DFT results

Within GGA-PBE, orthorhombic AlTa (space group Cmmm) is found to have a V/N of 16.8 Å3/atom.
Within PET-OMat-S (machine-learned potential), gamma′-Fe4C (+3% biaxial strain in the (001) plane) is found to have a V/N of 11.0 Å3/atom.
Within GGA-PBEsol, rhombohedral AuPd (space group R-3m) (+0.75% biaxial strain in the (0001) plane) is found to have a V/N of 15.8 Å3/atom.
Within PBE+U, orthorhombic Mn3B2TiO8 (space group Pmc2_1) is found to have a V/N of 10.9 Å3/atom.